crystal & symmetry & system & functional & result \\
\hline
trigonal yttrium dioxymonocyanamide & P-3m1 & valence-band holes & r2SCAN + SOC & Seebeck coefficient at 600 K (doping 1e+18 per cm³) 809 μV/K; Seebeck coefficient at 600 K (doping 1e+19 per cm³) 610 μV/K; Seebeck coefficient at 600 K (doping 1e+20 per cm³) 412 μV/K; Seebeck coefficient at 600 K (doping 1e+21 per cm³) 213 μV/K \\
orthorhombic lithium superoxide & - & - & r²SCAN & calculated band gap 0.39 eV \\
Mn2P2S7 & C2 & at 300 K & r²SCAN & lattice thermal conductivity within one 100 nm grain (a) 1.6 W/(m K); lattice thermal conductivity within one 100 nm grain (b) 1.3 W/(m K); lattice thermal conductivity within one 100 nm grain (c) 1.5 W/(m K) \\
cubic perovskite caesium cadmium chloride & - & - & r2SCAN+rVV10 and r2SCAN & strongest infrared line 246 cm-1; strongest infrared line's intensity 387 km/mol; total infrared intensity 749 km/mol; highest polar longitudinal frequency 280 cm-1 \\
monoclinic gallium orthotantalate & C2/m & - & r²SCAN & rms displacement along one axis at 298 K (Ga) 0.065 Å; rms displacement along one axis at 298 K (Ta) 0.056 Å; rms displacement along one axis at 298 K (O) 0.082 Å \\
orthorhombic Nb2PS10 & P21212 & - & r2SCAN+rVV10 & mean on site force constant (Nb) 383 N/m; mean on site force constant (P) 382 N/m; mean on site force constant (S) 181 N/m \\
pre-perovskite lead titanium oxide & - & electron transport & HSE06 + SOC & Seebeck coefficient at 900 K (doping 1e+18 per cm³) -667 μV/K; Seebeck coefficient at 900 K (doping 1e+19 per cm³) -469 μV/K; Seebeck coefficient at 900 K (doping 1e+20 per cm³) -273 μV/K; Seebeck coefficient at 900 K (doping 1e+21 per cm³) -99 μV/K \\
tetragonal CaAg2SiTe4 & I-42m & - & HSE06 + SOC & undoped Seebeck coefficient (a, 900 K) 126 μV/K; undoped Seebeck coefficient (c, 900 K) 189 μV/K \\
tetragonal ZrSnO4 & I41/a & valence-band holes & HSE06 + SOC & Seebeck coefficient at 300 K (doping 1e+18 per cm³) 701 μV/K; Seebeck coefficient at 300 K (doping 1e+19 per cm³) 504 μV/K; Seebeck coefficient at 300 K (doping 1e+20 per cm³) 313 μV/K; Seebeck coefficient at 300 K (doping 1e+21 per cm³) 160 μV/K \\
cubic Sr6SnO8 & Fm-3m & - & r²SCAN & vibrational free energy (50 K) 47 meV/atom; vibrational free energy (100 K) 45 meV/atom; vibrational free energy (200 K) 32 meV/atom; vibrational free energy (298 K) 11 meV/atom; vibrational free energy (600 K) -96 meV/atom; vibrational free energy (1000 K) -295 meV/atom \\
monoclinic SrWN3 & C2/m & at T = 300 K & r²SCAN & lattice thermal conductivity (a) 5.3 W/(m K); lattice thermal conductivity (b) 11 W/(m K); lattice thermal conductivity (c) 7.7 W/(m K) \\
antiperovskite Nd3InN & - & - & r²SCAN & highest phonon energy 52 meV \\